Computed values

1. diamond cubic Si (Fd-3m), Cr on Si's site, charge 0, spin 1, about Td symmetry, nucleus: Si with 4 Si at 2.35 to 2.36 Å, 3.87 Å from the atom with the most spin, mean of 12 alike: DD-PBE0 on HSE06 geometries (remark: may be spin-contaminated; the isotropic part lacks core polarization) ²⁹Si Fermi contact term -7.91 MHz, anisotropic ²⁹Si hyperfine constant b (A∥ = a + 2b) 0.08 MHz
2. β-Si3N4 (P63/m), P on Si's site, charge 0, spin 1/2, about C1 symmetry, nucleus: Si with 4 N at 1.73 to 1.79 Å, 2.59 Å from the atom with the most spin: PBEsol on HSE06 geometries (remark: this charge is never the stable one; the isotropic part lacks core polarization) ²⁹Si Fermi contact term -6.38 MHz, anisotropic ²⁹Si hyperfine constant b (A∥ = a + 2b) -8.99 MHz
3. 4H-SiC (P63mc), Al on Si's site, 4H polytype, charge 0, spin 1/2, on the hexagonal site of Si, about C1 symmetry, nucleus: Si with 4 C at 1.85 to 1.90 Å, 1.85 Å from the atom with the most spin, mean of 2 alike: r2SCAN on HSE06 geometries (remark: the cell is far too small for this state; sensitive to the k-mesh; the isotropic part lacks core polarization) ²⁹Si Fermi contact term 8.79 MHz, anisotropic ²⁹Si hyperfine constant b (A∥ = a + 2b) -0.29 MHz
4. low quartz (silicon(IV) oxide), iron in an interstitial position (Fe_i), charge +2, spin 2, about C1 symmetry, nucleus: Si with 4 O at 1.60 to 1.68 Å, 3.6 Å from the atom with the most spin: r2SCAN on HSE06 geometries (remark: the isotropic part lacks core polarization) ²⁹Si Fermi contact term -1.36 MHz, anisotropic ²⁹Si hyperfine constant b (A∥ = a + 2b) -0.37 MHz